DFT results

Crystal, Space group, Theory, "Normalized volume derivative of the magnetic moment, (V/M)(dM/dV)", B [GPa], experiment
LaFe2P2, "I4/mmm, tetragonal", r²SCAN, 1.35, 93.7, -
La6Al2N, "Fm-3m, cubic", r²SCAN, 0.29, 41.1, -
hcp Sc, -, r²SCAN, -0.06, 57.1, "bulk modulus 56.6 GPa (α, close-packed hexagonal, 300 K)"
Mn5In3O12, "P1, triclinic", r2SCAN+U, 0.19, 165, -
La3Cu2, "I4/mmm, tetragonal", r²SCAN, 1.84, 41.6, -
HfTiNbZn, "P4mm, tetragonal", r²SCAN, 7.88, 109, -
Ca2Mn2As2N, "I4/mmm, tetragonal", r²SCAN, 0.31, 74.3, -
CePd2Sn2, "P2_1/m, monoclinic", r²SCAN, 0.48, 97.7, -